{"compound": "clean molybdenum (110) surface", "system": "reaction MoO2Cl2 → MoO2Cl* + Cl* at a full inhibitor layer of CF3COOH (bound by CF3COOH → C2OF3* + O* + ½ H2; 3.9 per nm²), less one molecule per cell,, 1.54 nm² surface unit cell, gas-phase pressure of 10 Pa", "method": "transition-state theory on r2SCAN+rVV10", "remark": "not checked against measurements; no saddle was found; the product can fall back, so it assumes a further step that takes 1 s; the products lie above the transition state; with estimated vibrations", "log10 of the net rate per site in s⁻¹, ignoring competing reactions (250 °C)": -2.7, "log10 of the net rate per site in s⁻¹, ignoring competing reactions (400 °C)": -2.1, "log10 of the net rate per site in s⁻¹, ignoring competing reactions (550 °C)": -2.5}
{"compound": "NH2/NH-terminated amorphous Si3N4 (4.3 NH2/nm², 4.3 NH/nm²)", "system": "reaction [C5H7O2]* + WF6 → F* + [C5H7O2]WF5 at a full inhibitor layer of acetylacetone (enol) (bound by Hacac + NH2* → C5H7O2* + NH3; 3.4 per nm²), less one molecule per cell,, 1.16 nm² surface unit cell, gas-phase pressure of 10 Pa", "method": "transition-state theory on optB88-vdW//r2SCAN+rVV10", "remark": "not checked against measurements; from a constrained structure, not a true saddle; its edge-sharing tetrahedra may be unusually reactive; one patch of a glass that a learned potential made; the slab has a lower form; with estimated vibrations", "log10 of the net rate per site in s⁻¹, ignoring competing reactions (250 °C)": -19.1, "log10 of the net rate per site in s⁻¹, ignoring competing reactions (400 °C)": -14.6, "log10 of the net rate per site in s⁻¹, ignoring competing reactions (550 °C)": -11.8}
{"compound": "clean copper (111) surface", "system": "reaction [C5H4N]* + HfCp(NMe2)3 → NMe2* + [C5H4N]Hf(C5H5)(NMe2)2* (HfCp(NMe2)3 = (cyclopentadienyl)tris(dimethylamido)hafnium) at a full inhibitor layer of pyridine (bound by pyridine → C5H4N* + ½ H2; 4.7 per nm²), 1.48 nm² surface unit cell, gas-phase pressure of 10 Pa", "method": "transition-state theory on optB88-vdW//r2SCAN+rVV10", "remark": "not checked against measurements; from a constrained structure, not a true saddle; the final products' energy is unknown; with estimated vibrations", "log10 of the net rate per site in s⁻¹, ignoring competing reactions (150 °C)": -56.9, "log10 of the net rate per site in s⁻¹, ignoring competing reactions (250 °C)": -46.5, "log10 of the net rate per site in s⁻¹, ignoring competing reactions (350 °C)": -39.4}
{"compound": "amorphous HfO2 surface with an OH density of 6.7 nm⁻²", "system": "reaction [C2H3O2]* + Hf(MeCp)2Me2 → Me* + [C2H3O2]Hf(MeCp)2Me* (Hf(MeCp)2Me2 = dimethylbis(methylcyclopentadienyl)hafnium) at a full inhibitor layer of acetic acid (bound by AcOH + OH* → C2H3O2* + H2O; 6.7 per nm²), less one molecule per cell,, 1.19 nm² surface unit cell, gas-phase pressure of 10 Pa", "method": "transition-state theory on optB88-vdW//r2SCAN+rVV10", "remark": "not checked against measurements; one patch of a glass that a learned potential made; the product can fall back, so it assumes a further step that takes 1 s; with estimated vibrations", "log10 of the net rate per site in s⁻¹, ignoring competing reactions (150 °C)": -19.1, "log10 of the net rate per site in s⁻¹, ignoring competing reactions (250 °C)": -18.3, "log10 of the net rate per site in s⁻¹, ignoring competing reactions (350 °C)": -17.8}
{"compound": "pristine (110) surface of NiAl", "system": "reaction aniline → NHPh* + H* (by N-H scission), 0.92 nm² surface unit cell, gas-phase pressure of 10 Pa", "method": "transition-state theory on rev-vdW-DF2//r2SCAN+rVV10", "remark": "this method missed its lab check on sticking probabilities; assumes that the H is carried off", "log10 of the net rate per site in s⁻¹, ignoring competing reactions (150 °C)": 0.4, "log10 of the net rate per site in s⁻¹, ignoring competing reactions (250 °C)": 0.2, "log10 of the net rate per site in s⁻¹, ignoring competing reactions (350 °C)": 0.2, "log10 of the net rate per site in s⁻¹, ignoring competing reactions (450 °C)": 0.2}
{"compound": "amorphous TiO2 with 4.1 OH per nm²", "system": "reaction O-H* + HfCl4 → O-HfCl3* + HCl at a full inhibitor layer of acetylacetone (enol) (bound by Hacac + OH* → C5H7O2* + H2O; 2.0 per nm²), 1.46 nm² cell, gas at 10 Pa", "method": "transition-state theory on ωB97M-V//r2SCAN+rVV10", "remark": "not checked against measurements; one patch of a glass that a learned potential made; with estimated vibrations", "log10 of the net rate per site in s⁻¹, ignoring competing reactions (150 °C)": 2.8, "log10 of the net rate per site in s⁻¹, ignoring competing reactions (250 °C)": 4.0, "log10 of the net rate per site in s⁻¹, ignoring competing reactions (350 °C)": 4.1}
{"compound": "amorphous SiO2 surface with an OH density of 4.1 nm⁻²", "system": "reaction O-H* + MoCl5 → O-MoCl4* + HCl at a full inhibitor layer of tris(dimethylamino)(methyl)silane (bound by SiMe(NMe2)3 + H* → SiC5H15N2* + C2H7N; 1.4 per nm²), 1.45 nm² surface unit cell, gas-phase pressure of 10 Pa", "method": "transition-state theory on optB88-vdW//r2SCAN+rVV10", "remark": "not checked against measurements; from a constrained structure, not a true saddle; one patch of a glass that a learned potential made; the adsorbed precursor is ionized, so this holds only at about one per cell; the slab has a lower form; with estimated vibrations", "log10 of the net rate per site in s⁻¹, ignoring competing reactions (250 °C)": 2.2, "log10 of the net rate per site in s⁻¹, ignoring competing reactions (400 °C)": 1.6, "log10 of the net rate per site in s⁻¹, ignoring competing reactions (550 °C)": 1.2}
{"compound": "clean ruthenium (0001) surface", "system": "reaction Ru(tmm)(CO)3 → C7H5O3Ru* + H* (by C-H scission; Ru(tmm)(CO)3 = tricarbonyl(trimethylenemethane)ruthenium) at a full inhibitor layer of HCOOH (bound by HCOOH → CHO2* + ½ H2; 7.6 per nm²), 1.57 nm² surface unit cell, gas-phase pressure of 10 Pa", "method": "transition-state theory on optB88-vdW//r2SCAN+rVV10", "remark": "not checked against measurements; a higher saddle may lie on the way; an unconfirmed saddle; assumes that the H is carried off; the inhibitors move aside, over an unknown barrier; with estimated vibrations", "log10 of the net rate per site in s⁻¹, ignoring competing reactions (150 °C)": -30.8, "log10 of the net rate per site in s⁻¹, ignoring competing reactions (250 °C)": -25.2, "log10 of the net rate per site in s⁻¹, ignoring competing reactions (350 °C)": -21.3}
{"compound": "pristine (100) surface of TiN", "system": "reaction RuO4 → RuO3* + O* at a full inhibitor layer of butylamine (bound by BuNH2 → C4H10N* + ½ H2; 5.6 per nm²), 1.78 nm² surface unit cell, gas-phase pressure of 10 Pa", "method": "transition-state theory on r2SCAN+rVV10", "remark": "not checked against measurements; an unconfirmed saddle; other bonds change too; the inhibitors move aside, over an unknown barrier; with estimated vibrations", "log10 of the net rate per site in s⁻¹, ignoring competing reactions (150 °C)": 4.3, "log10 of the net rate per site in s⁻¹, ignoring competing reactions (250 °C)": 4.3, "log10 of the net rate per site in s⁻¹, ignoring competing reactions (350 °C)": 4.2}
{"compound": "bare W(110)", "system": "reaction HfCp(NMe2)3 → C11H22HfN3* + H* (by C-H scission; HfCp(NMe2)3 = (cyclopentadienyl)tris(dimethylamido)hafnium) at a full inhibitor layer of pyridine (bound by pyridine → C5H4N* + ½ H2; 4.7 per nm²), less one molecule per cell,, 1.48 nm² cell, gas at 10 Pa", "method": "transition-state theory on rev-vdW-DF2//r2SCAN+rVV10", "remark": "not checked against measurements; a product has no bond to the surface, and might desorb; assumes that the H is carried off; the inhibitors move aside, over an unknown barrier; with estimated vibrations", "log10 of the net rate per site in s⁻¹, ignoring competing reactions (150 °C)": -11.5, "log10 of the net rate per site in s⁻¹, ignoring competing reactions (250 °C)": -10.7, "log10 of the net rate per site in s⁻¹, ignoring competing reactions (350 °C)": -10.1}
{"compound": "amorphous Al2O3 surface with an OH density of 7.2 nm⁻²", "system": "reaction Mo(CO)6 → Mo(CO)5* + CO at a full inhibitor layer of trichloro(propyl)silane (bound by Si(nPr)Cl3 + H* → SiC3H7Cl2* + HCl; 2.7 per nm²), less one molecule per cell,, 1.11 nm² surface unit cell, gas-phase pressure of 10 Pa", "method": "transition-state theory on ωB97M-V//r2SCAN+rVV10", "remark": "not checked against measurements; an unconfirmed saddle; one patch of a glass that a learned potential made; the separated products may be too high; the slab has a lower form; with estimated vibrations", "log10 of the net rate per site in s⁻¹, ignoring competing reactions (150 °C)": -8.6, "log10 of the net rate per site in s⁻¹, ignoring competing reactions (250 °C)": -7.1, "log10 of the net rate per site in s⁻¹, ignoring competing reactions (350 °C)": -6.1}
{"compound": "Si(100)-(2×1):H with one H per dimer atom", "system": "reaction Ru(dmbd)(CO)3 → Ru(dmbd)(CO)2* + CO (Ru(dmbd)(CO)3 = tricarbonyl(2,3-dimethylbutadiene)ruthenium), 1.18 nm² surface unit cell, gas-phase pressure of 10 Pa", "method": "transition-state theory on r2SCAN+rVV10", "remark": "this method missed its lab check on sticking probabilities; with estimated vibrations", "log10 of the net rate per site in s⁻¹, ignoring competing reactions (150 °C)": -14.4, "log10 of the net rate per site in s⁻¹, ignoring competing reactions (250 °C)": -11.7, "log10 of the net rate per site in s⁻¹, ignoring competing reactions (350 °C)": -9.8, "log10 of the net rate per site in s⁻¹, ignoring competing reactions (450 °C)": -8.4}
{"compound": "clean cobalt (0001) surface", "system": "reaction Hf(NMe2)4 → C8H23HfN4* + H* (by C-H scission; Hf(NMe2)4 = tetrakis(dimethylamido)hafnium) at a full inhibitor layer of 3-hexyne (bound by hexyne → C6H9* + ½ H2; 3.4 per nm²), less one molecule per cell,, 1.47 nm² surface unit cell, gas-phase pressure of 10 Pa", "method": "transition-state theory on optB88-vdW//r2SCAN+rVV10", "remark": "not checked against measurements; assumes that the H is carried off; with estimated vibrations", "log10 of the net rate per site in s⁻¹, ignoring competing reactions (150 °C)": -5.4, "log10 of the net rate per site in s⁻¹, ignoring competing reactions (250 °C)": -5.4, "log10 of the net rate per site in s⁻¹, ignoring competing reactions (350 °C)": -5.4}
{"compound": "disordered RuO2/Ru(0001) with 3.8 OH nm⁻², a stand-in for ruthenium's native oxide", "system": "reaction Ru(tmm)(CO)3 → Ru(tmm)(CO)2* + CO (Ru(tmm)(CO)3 = tricarbonyl(trimethylenemethane)ruthenium) at a full inhibitor layer of aniline (bound by aniline + OH* → C6H6N* + H2O; 3.8 per nm²), 1.57 nm² surface unit cell, gas-phase pressure of 10 Pa", "method": "transition-state theory on rev-vdW-DF2//r2SCAN+rVV10", "remark": "not checked against measurements; from a constrained structure, not a true saddle; its electronic state is in doubt; one patch of a glass that a learned potential made; the final products' energy is unknown; with estimated vibrations", "log10 of the net rate per site in s⁻¹, ignoring competing reactions (150 °C)": -47.6, "log10 of the net rate per site in s⁻¹, ignoring competing reactions (250 °C)": -38.7, "log10 of the net rate per site in s⁻¹, ignoring competing reactions (350 °C)": -32.7}